DFT results

Q: What does r2SCAN give for Si at the Ga position in YPt₄GaAl₂ (space group R3̄m, no. 166) (sublattice concentration 1/4)?
A: The lattice constant a is 4.248 Å, the lattice constant c is 25.88 Å, the mean distance from the doped site to its 8 nearest neighbours is 2.513 Å and the change in volume per atom is -0.368 %.

Q: What does SevenNet-0 (machine-learned potential) give for the (100) surface of Sr₂Cu₂CoO₂Se₂ (space group I4/mmm, no. 139) (t_film = 5.8 Å)?
A: The surface energy is 0.67 J/m².

Q: What does r2SCAN give for a (001)-oriented slab of Ni₃P (thickness ≈ 10 Å, Cu substituted for the outermost Ni)?
A: The density of states within about 0.2 eV of the Fermi level is 0.434 states/eV per atom.

Q: What does HSE06 give for a 2D sheet of MnNi₂S₆ (space group C2/m, no. 12) (1-layer-thick film)?
A: The largest spin moment on one atom is 3.316 μB.

Q: What does r²SCAN+SOC give for the neutral Si vacancy (10-fold site) in HfTi₃C₂Si₂ (space group Pm, no. 6) (32-site supercell, all Δμ = 0 relative to the elemental phases) (remark: doubtful: it includes the strain energy of another functional's geometry)?
A: The formation energy is 0.89 eV.

Q: What does SOGGA give for a (100)-oriented slab of CaZn₂Al₂ (thickness ≈ 8 Å, Ga substituted for the outermost Al)?
A: The work function is 3.81 eV.

Task: estimate the r2SCAN result for Bi at the Nb position (site 1 of 2) in TaNb₃N₄ (space group Imm2, no. 44) (doped with 8.33% bismuth).
Answer: density of states within about 0.4 eV of the Fermi level 0.134 states/eV per atom

Task: estimate the PBEsol result for the (010) surface of GeO₂ (space group Cc, no. 9) (t_film = 13.4 Å) (remark: doubtful: the cells may differ in a second way, such as a distortion that only some of them made, so their differences needn't come from the stated change).
Answer: electron affinity 5.14 eV

Q: What does optPBE-vdW give for Y₃Pd₃Zn₂Cd (space group Amm2, no. 38)?
A: The density of states within about 0.4 eV of the Fermi level is 0.671 states/eV per atom.

Task: estimate the PBEsol result for Ag₂CuIn₄ (space group C2/m, no. 12).
Answer: lowest optical phonon at the zone centre (negative if imaginary) 52.19 cm⁻¹

Task: estimate the PBEsol result for a neutral Ir-on-Ga antisite in Hf5IrGa2 (space group Fmmm) (32-atom cell, from the pure elements).
Answer: formation energy -0.63 eV

Q: What does r²SCAN+rVV10 give for Y₃NiIn₂Ga₃ (space group P6̄2m, no. 189)?
A: The volume is 20.9 Å³ per atom.

Task: estimate the PBEsol result for Ti₅Nb₂Au (space group I4/mmm, no. 139).
Answer: density of states within about 0.4 eV of the Fermi level 1.491 states/eV per atom

Task: estimate the PBEsol result for S substituting for P in In3P2O8 (space group I-43d) (1 in 8).
Answer: substitution energy 5.20 eV

Task: estimate the SevenNet-l3i5 (machine-learned potential) result for the (010) surface of MgSiPAs (space group Cc) (8.3 Å film).
Answer: surface energy 0.66 J/m²

Task: estimate the r2SCAN result for the (001) surface of Rb₂CdF₄ (space group I4/mmm, no. 139) (t_film = 6.9 Å).
Answer: ionization potential 5.90 eV

Q: What does LDA give for KRbTiBrCl5 (space group Imm2) (remark: doubtful: it includes the strain energy of another functional's geometry)?
A: The formation energy is -1.95 eV per atom.

Q: What does BLYP give for Ba₄Zn₃CdO₄S₄ (space group Cm, no. 8) (remark: doubtful: it includes the strain energy of another functional's geometry)?
A: The formation energy is -1.93 eV per atom.

Task: estimate the PBEsol result for Co at the Ti position in Ti₂InN MAX phase (sublattice concentration 1/16).
Answer: substitution energy 2.84 eV

Task: estimate the HSE06 result for a (112̄0)-oriented slab of MgCu₂Se₂ (about 8 Å thick, orientation given in the ordered crystal's axes, with sulfur in place of the outermost selenium).
Answer: electron affinity 3.44 eV

Task: estimate the r2SCAN result for Hf6Sb2As (space group P-62m).
Answer: formation energy -0.62 eV per atom

Task: estimate the LDA result for a neutral Hf vacancy (site 1 of 4) in Hf6Zr2CN7 (space group Pmmm) (32-atom cell).
Answer: density of states within about 0.4 eV of the Fermi level 0.249 states/eV per atom

Task: estimate the PBEsol result for Rb₂LiAs (space group Cmcm, no. 63) (remark: doubtful).
Answer: hole mass (harmonic mean over directions) 2.642 m_e

Task: estimate the r2SCAN result for CaYAl₂Si₂ (space group C2/m, no. 12).
Answer: bulk modulus 71 GPa

Task: estimate the r²SCAN+SOC result for a substitutional Si impurity in body-centered cubic Mo (sublattice concentration 1/32) (remark: doubtful).
Answer: substitution energy -0.56 eV

Q: What does r2SCAN give for Co₅PdNi₆ (space group Cmmm, no. 65)?
A: The net magnetic moment is 1.19 μB per atom.

Task: estimate the r2SCAN result for HfZrPd₄In₂ (space group P6̄m2, no. 187).
Answer: density of states within about 0.4 eV of the Fermi level 0.549 states/eV per atom

Task: estimate the PBEsol result for a (101̄0)-oriented slab of Y₃RhGa₃Sn₂ (about 12 Å thick, orientation given in the ordered crystal's axes, with lead in place of the outermost tin).
Answer: work function 3.46 eV

Q: What does SevenNet-l3i5 (machine-learned potential) give for Pb2CdS3 (space group Immm) (remark: without LO-TO splitting)?
A: The highest zone-center phonon frequency is 217 cm⁻¹.

Task: estimate the mBEEF result for Na at the Lu position in M'-LuTaO₄ (sublattice concentration 1/4).
Answer: net spin moment of the cell 2 μB and largest spin moment on one atom 0.458 μB

Task: estimate the HSE06 result for the neutral Nb vacancy in ScNbPd₆ (space group P4/mmm, no. 123) (32-site supercell, all Δμ = 0 relative to the elemental phases) (remark: doubtful: it includes the strain energy of another functional's geometry).
Answer: formation energy 1.79 eV

Task: estimate the PBEsol result for the (101) surface of La5PtZn4 (space group P4/mmm) (14.5 Å film).
Answer: density of states within about 0.2 eV of the Fermi level 1.009 states/eV per atom